Simulation summary

Ag<sub>4</sub>TeCl<sub>2</sub> [Cc] by r2SCAN+rVV10 → Te-site V<sub>zz</sub> 14.6 ×10²¹ V/m², η<sub>Q</sub>(Te) 0.96
V<sub>4</sub>TiSi<sub>3</sub> [I4/mcm] by r2SCAN → mean atomic volume 13 Å3/atom
Ho3Pt2Ga9 [Immm] by r2SCAN → absorptive part of the interband relative permittivity at 0.5 eV 34, absorptive part of the interband relative permittivity at 0.75 eV 28, absorptive part of the interband relative permittivity at 1 eV 33, absorptive part of the interband relative permittivity at 1.25 eV 32, absorptive part of the interband relative permittivity at 1.5 eV 29, absorptive part of the interband relative permittivity at 2 eV 24
Ni<sub>2</sub>EuGe<sub>2</sub> [I4/mmm] by r2SCAN → L* 68, a* 5, CIELAB b* 0.00, colour coordinate C* (CIELAB) 5
Y9Mg5Ni4 [P4/mmm] by r2SCAN → worst-axis ρ<sub>0λ</sub> 33.4 ×10⁻¹⁶ Ω m²
GaNi<sub>4</sub>Ge<sub>3</sub> [Pmc2<sub>1</sub>] by r2SCAN → free-carrier plasma frequency 4.46 eV, square root of the mean-square Fermi velocity 4.93 ×10⁵ m/s, electrical resistivity times electron MFP 13.5 ×10⁻¹⁶ Ω m², minimum plasma energy ħω_p 2.85 eV, ω<sub>p</sub>,max 6.01 eV, ρλ product along the best axis 8.75 ×10⁻¹⁶ Ω m²
Tb7FeI12 [R-3] by r2SCAN+rVV10 (remark: 4f levels left out) → E above hull 0.0 meV/atom, crystal density 6.14 g/cm³, total magnetic moment μ<sub>tot</sub> excluding 4f electrons 1 μB per formula unit
NbTiAs<sub>2</sub> [P-3m1] by r2SCAN → d<sub>NN</sub>(Ti–As) 2.60 Å, d<sub>NN</sub>(Nb–As) 2.64 Å
Ra2YOsO6 [Fm-3m] by r2SCAN → d<sub>NN</sub>(Os–O) 1.98 Å, d<sub>NN</sub>(Y–O) 2.25 Å, d<sub>NN</sub>(Ra–O) 2.99 Å
BiZrS2 [R-3m] by r2SCAN → free-carrier plasma frequency 5.13 eV, square root of the mean-square Fermi velocity 7.11 ×10⁵ m/s, electrical resistivity times electron MFP 14.4 ×10⁻¹⁶ Ω m², minimum plasma energy ħω_p 4.32 eV, ω<sub>p</sub>,max 5.49 eV, ρλ product along the best axis 12.9 ×10⁻¹⁶ Ω m²
MgTiPt2Sb2 [I-42d] by r2SCAN → stiffness matrix element C<sub>11</sub> 185 GPa, stiffness matrix element C<sub>12</sub> 98.6 GPa, stiffness matrix element C<sub>13</sub> 96.2 GPa, stiffness matrix element C<sub>33</sub> 190 GPa, stiffness matrix element C<sub>44</sub> 67.1 GPa, stiffness matrix element C<sub>66</sub> 61.9 GPa
Zn<sub>6</sub>Ca<sub>3</sub>Ge<sub>5</sub> [Pmmn] by r2SCAN → Bader volume averaged over Ca sites 14.3 Å3, Bader volume averaged over Zn sites 16.7 Å3, Bader volume averaged over Ge sites 25.4 Å3
NiZn<sub>2</sub>AsO<sub>6</sub> [C2/c] by r2SCAN+U → d<sub>NN</sub>(As–O) 1.77 Å, d<sub>NN</sub>(Ni–O) 1.88 Å, d<sub>NN</sub>(Zn–O) 1.92 Å
Pt<sub>4</sub>Pd<sub>4</sub>Co [I4/mmm] by r2SCAN → stiffness matrix element C<sub>11</sub> 348 GPa, stiffness matrix element C<sub>12</sub> 125 GPa, stiffness matrix element C<sub>13</sub> 182 GPa, stiffness matrix element C<sub>33</sub> 277 GPa, stiffness matrix element C<sub>44</sub> 101 GPa, stiffness matrix element C<sub>66</sub> 47.5 GPa
KNbBr6 [F-43m] by r2SCAN+rVV10 → energy offset between the first and second valence bands 0.00 eV
FeCdTl<sub>2</sub>Cl<sub>6</sub> [P4mm] by r2SCAN+U+rVV10 → d<sub>NN</sub>(Fe–Cl) 2.45 Å, d<sub>NN</sub>(Cd–Cl) 2.50 Å, d<sub>NN</sub>(Tl–Cl) 3.49 Å
YBaKBr<sub>6</sub> [P-31c] by HSE06 → calculated lowest direct bandgap 5.60 eV, calculated E<sub>gap</sub> with SO coupling 5.42 eV
MgPtIn [P-62m] by r2SCAN → DOS at E<sub>F</sub> with SOC 0.32 per eV per atom
CaYCu4 [Immm] by r2SCAN → density of electronic states at ε<sub>F</sub> 0.58 per eV per atom
Hf<sub>3</sub>InN<sub>2</sub> [P6<sub>3</sub>/mmc] by r2SCAN → worst-axis ρ<sub>0λ</sub> 25.0 ×10⁻¹⁶ Ω m²
C<sub>13</sub>H<sub>14</sub>N<sub>2</sub>O<sub>4</sub> [P2<sub>1</sub>] by r2SCAN+rVV10 → B/G 3.22, speed of sound (longitudinal) 3.75 km s⁻¹, shear-wave speed c<sub>s</sub> 1.76 km s⁻¹, average sound speed v<sub>avg</sub> 1.98 km s⁻¹, Debye temp. 287 K, theoretical minimum κ<sub>L</sub> 0.96 W/(m·K)
C12H14N2O4S [Pc] by r2SCAN+rVV10 → mean Bader charge on carbon atoms 0.43 e, mean Bader charge on hydrogen atoms 0.17 e, mean Bader charge on oxygen atoms -1.22 e, mean Bader charge on nitrogen atoms -1.31 e, mean Bader charge on sulfur atoms -0.08 e
Cu<sub>3</sub>As<sub>4</sub>O<sub>6</sub>F<sub>6</sub> [Cm] by r2SCAN → calculated band gap 0.4 eV
InFeLa<sub>3</sub>S<sub>7</sub> [P6<sub>3</sub>] by r2SCAN → effective mass of electrons along the crystallographic c axis 2.4 m₀